First-principles data

At the r2SCAN+rVV10 level, the (110) surface plane of Cs2CuHSe2 in C2/m shows an E_surf of 0.26 J m-2.
According to r2SCAN+rVV10, the (0001) surface plane of Cs3C8 in R-3m (another cut) has an electron work function of 1.94 eV.
According to r²SCAN, Li2ZnF4 in P4122 has a calculated E_g of 5.97 eV.
According to GGA-PBE, the (101) surface of V8Pt in I4/mmm has an electron work function of 3.74 eV.
According to GGA-PBE, Th4Sn3 in I-43d has a V/N of 31.2 Å³ per atom.
According to r²SCAN, NaNdTi2O6 in Pmn21 has a rigidity modulus of 82 GPa and a Young's modulus of elasticity of 210 GPa.
At the r2SCAN (on a learned potential's structures, which DFT didn't relax again where its forces were small, with any size correction from that potential's own relaxations) level, sodium tetrathioarsenate in P-421c (ion: Na, by: vacancy, directions: 1) shows an activation energy for sodium vacancy hopping of 0.02 eV.
At the r²SCAN level, NaLuO2 in Fd-3m shows a shallow-donor binding energy in the hydrogenic effective-mass approximation of 50.94 meV, a hydrogenic donor radius of 10.3 Å and an effective static dielectric constant seen by a point charge of 13.7.